r²SCAN+rVV10 run on orpiment (As2S3) [No. 14] finished: mean on site force constant (As) = 178 N/m, mean on site force constant (S) = 130 N/m
r²SCAN+U run on FeSO3 [No. 148] finished: mean on site force constant (Fe) = 134 N/m, mean on site force constant (S) = 671 N/m, mean on site force constant (O) = 274 N/m
r2SCAN run on CaLaGa3S7 [No. 4] finished: mean on site force constant (Ca) = 53 N/m, mean on site force constant (La) = 97 N/m, mean on site force constant (Ga) = 201 N/m, mean on site force constant (S) = 135 N/m
r²SCAN+rVV10 run on CdS [No. 136] finished: mean on site force constant (Cd) = 98 N/m, mean on site force constant (S) = 125 N/m
r2SCAN run on SrAg2F8 [I422] finished: mean on site force constant (Ag) = 493 N/m, mean on site force constant (Sr) = 115 N/m, mean on site force constant (F) = 127 N/m
r²SCAN+U run on NiSb2O4 [P42/mbc] finished: mean on site force constant (Ni) = 200 N/m, mean on site force constant (Sb) = 328 N/m, mean on site force constant (O) = 203 N/m
r2SCAN run on Zr8C5N3 [No. 166] finished: mean on site force constant (Zr) = 248 N/m, mean on site force constant (C) = 213 N/m, mean on site force constant (N) = 167 N/m
r²SCAN+rVV10 run on C10H8Cl2MnN2 [Pban] finished: mean on site force constant (N) = 621 N/m, mean on site force constant (H) = 230 N/m, mean on site force constant (Mn) = 97 N/m, mean on site force constant (C) = 800 N/m, mean on site force constant (Cl) = 58 N/m
r2SCAN run on GeO2 [No. 119] finished: mean on site force constant (Ge) = 614 N/m, mean on site force constant (O) = 315 N/m
r2SCAN run on K2SrV4O12 [No. 125] finished: mean on site force constant (K) = 40 N/m, mean on site force constant (Sr) = 101 N/m, mean on site force constant (V) = 794 N/m, mean on site force constant (O) = 256 N/m
r²SCAN+rVV10 run on Cd5TeSe4 [P3m1] finished: mean on site force constant (Cd) = 86 N/m, mean on site force constant (Te) = 118 N/m, mean on site force constant (Se) = 111 N/m
r²SCAN+rVV10 run on Tl2PdCl4 [No. 123] finished: mean on site force constant (Tl) = 27 N/m, mean on site force constant (Pd) = 223 N/m, mean on site force constant (Cl) = 76 N/m
r²SCAN+rVV10 run on CsErZnTe3 [No. 63] finished: mean on site force constant (Cs) = 26 N/m, mean on site force constant (Er) = 98 N/m, mean on site force constant (Zn) = 75 N/m, mean on site force constant (Te) = 88 N/m
r²SCAN+rVV10 run on KMgIrCl6 [No. 163] finished: mean on site force constant (K) = 34 N/m, mean on site force constant (Mg) = 97 N/m, mean on site force constant (Ir) = 373 N/m, mean on site force constant (Cl) = 101 N/m
r2SCAN run on defect chalcopyrite HgGa2S4 [No. 82] finished: mean on site force constant (Hg) = 71 N/m, mean on site force constant (Ga) = 181 N/m, mean on site force constant (S) = 144 N/m
r2SCAN run on Mn2VGa [No. 225] finished: mean on site force constant (Mn) = 121 N/m, mean on site force constant (V) = 131 N/m, mean on site force constant (Ga) = 131 N/m